formula; symmetry; method; result; experiment
Zr5Te4; I4/m, No. 87; r2SCAN+rVV10; "ρ_calc 7.12 g/cm3; E_compound − E_competing phases -7 meV/atom; atomisation energy per atom 5.42 eV atom⁻¹; density of states at the Fermi energy 0.62 per eV per atom"; -
ilmenite-type ZnSnO3; R-3; r2SCAN; "ρ_calc 6.76 g/cm3; E_compound − E_competing phases 55 meV/atom; atomisation energy per atom 4.37 eV atom⁻¹"; -
VNiAs; Pnma, No. 62; PBEsol; "ρ_calc 8.12 g/cm3; E_compound − E_competing phases -15 meV/atom; density of states at the Fermi energy 0.52 per eV per atom"; -
LiMgAlH6; P63, No. 173; r2SCAN; "ρ_calc 1.15 g/cm3; E_compound − E_competing phases 64 meV/atom; atomisation energy per atom 2.51 eV atom⁻¹"; -
Ti4SiN3; P63/mmc, No. 194; r2SCAN; "ρ_calc 4.99 g/cm3; E_compound − E_competing phases 32 meV/atom; atomisation energy per atom 6.34 eV atom⁻¹; density of states at the Fermi energy 0.45 per eV per atom"; -
FeAs2; Pnnm, No. 58; r2SCAN; "ρ_calc 7.59 g/cm3; E_compound − E_competing phases -43 meV/atom; atomisation energy per atom 3.60 eV atom⁻¹"; density = 7.4 g/cm³ (loellingite)
CaRh4Si3; P4/mmm, No. 123; r2SCAN; "ρ_calc 7.07 g/cm3; atomisation energy per atom 5.68 eV atom⁻¹; density of states at the Fermi energy 0.336 per eV per atom"; -
BaCaNi3Ge2; Pmma, No. 51; r2SCAN; "ρ_calc 5.91 g/cm3; E_compound − E_competing phases 44 meV/atom; atomisation energy per atom 4.13 eV atom⁻¹; density of states at the Fermi energy 0.53 per eV per atom"; -